Calculated properties

When Li4I3Cl [Pm-3m] is calculated with GGA-PBEsol, the average volume per atom is 23.8 Å³/atom.
We ran PET-OMAD-S (machine-learned potential) on cubic CrW [Pm-3m, No. 221] and found that its transverse elastic wave velocity in the polycrystal is 2.760 km/s and its Debye temperature from elastic constants is 387.0 K.
We ran GGA-PBEsol on trigonal MgSc2C2 [P-3m1, No. 164] and found that its average volume per atom is 13.1 Å³/atom.
When wurtzite InN [P63mc] (+3% biaxial strain in the (0001) plane) is calculated with PET-MAD-S 1.6 (machine-learned potential), the elastic strain energy is 20.82 meV/atom and the average in-plane stress (tensile positive) is 6.826 GPa.
When trigonal GaB2N2P [P3m1, No. 156] is calculated with GGA-PBEsol, the electron band mass is 0.40 m_e.
We ran HSE on rhombohedral YScIn2N4 [R3m, No. 160] and found that its calculated direct gap E_g,dir is 2.487 eV.
When cubic HfNiGe [F-43m, No. 216] is calculated with GGA-PBEsol, the average volume per atom is 16.1 Å³/atom.
When tetragonal ScAlN2 [P-4m2, No. 115] (under biaxial strain of +0.75% in the (100) plane) is calculated with PET-OMat-S (machine-learned potential), the elastic strain energy is 1.422 meV/atom and the average in-plane stress (tensile positive) is 2.383 GPa.
When half-Heusler ZrRuSb is calculated with GGA-PBEsol, the second-order elastic constant C44 is 43.99 GPa, the Poisson's ratio (Voigt–Reuss–Hill average) is 0.352, the polycrystalline longitudinal elastic wave velocity v_l is 5.068 km/s, the transverse elastic wave velocity in the polycrystal is 2.424 km/s and the Debye temperature from elastic constants is 296.2 K.
We ran SevenNet-0 (machine-learned potential) on hexagonal AuBaAs [P-6m2, No. 187] and found that its second-order elastic constant C44 is 14.98 GPa, its Poisson's ratio (Voigt–Reuss–Hill average) is 0.337, its polycrystalline longitudinal elastic wave velocity v_l is 2.973 km/s, its transverse elastic wave velocity in the polycrystal is 1.475 km/s and its Debye temperature from elastic constants is 161.5 K.
When tetragonal TaVW2 [P4/mmm, No. 123] (same cell size and shape as TaNbW2) is calculated with GGA-PBEsol, the phonon-limited in-plane resistivity ρ_ab at 300 K is 9.511 uOhm cm, the c-axis resistivity due to electron-phonon scattering at 300 K is 9.580 uOhm cm, the λ_ep is 0.531 and the mean free path of electrons at 300 K is 7.768 nm.
When hexagonal SrAg5 [P6/mmm, No. 191] is calculated with DFT-LDA, the near-Fermi-level density of states (DOS, window half-width ≈ 0.2 eV) is 0.399 states/eV per atom.